DFT results

intermetallic Zr2Pd4Al3 (C2/m) | r²SCAN | real dielectric function ε_1(633 nm): 1.4 | absorptive part ε_2 of the complex permittivity for 633 nm light: 15